Computed values

Formula & Space group & Case & Functional & Remark & Result \\
\hline
WMoS2Se2 & P3m1 & +2.4% equibiaxial strain in (0001) & SevenNet-l3i5+D3(BJ) (machine-learned potential) & - & frequency of the lowest Γ-point optical mode (negative values denote imaginary frequencies) 16.55 1/cm \\
bismuth orthotantalate (BiTaO4) & I4_1/amd & ε_[001] = -1%, uniaxial & PET-OMAD-S+D3(BJ) (machine-learned potential) & - & total energy per atom referenced to zero strain 0.962 meV atom⁻¹; uniaxial stress (tension positive) -1.980 GPa \\
PbCdH4 & P4/mmm & 4 GPa & PET-OMAD-S (machine-learned potential) & - & average volume per atom 11 Å³/atom \\
InSbTe3 & - & sheet & HSE06 & - & work function φ 5.2 eV \\
Ba2ScNbO6 & Pmm2 & +2.4% biaxial strain in the (010) plane, other dimensions held & PBEsol & - & average distance from each atom to its closest neighbor 2.155 Å; maximum distance from O to its first-shell neighbors 2.196 Å \\
CdZnSSe & Pmm2 & - & PBE & - & CBM effective mass 0.11 m0 \\
Sr2BiTaO6 & Pmm2 & - & rVV10 & doubtful & hole conductivity effective mass (directional harmonic mean) 1.149 m0 \\
HfSnSi2O8 & I-4m2 & - & PBEsol & - & formation enthalpy -2.7 eV/atom \\